elemental ruthenium (Ru) (P63/mmc, hexagonal), (0001) cleavage with In replacing Ru atoms at the fracture plane, 3.95 In atoms/nm² (1 per 4 primitive surface cells), charge-neutral supercell, cleaved between atomic layers 2.13 Å apart
functional: r2SCAN meta-GGA
remark: not checked against measurements; r2SCAN probably overstates the clean faces' magnetism
change in unrelaxed cleavage energy per In atom with respect to the pristine crystal: -1.87 eV
critical cleavage stress σc for rigid separation: 32.4 GPa
relative change in peak traction with respect to the pure crystal: -18.1 %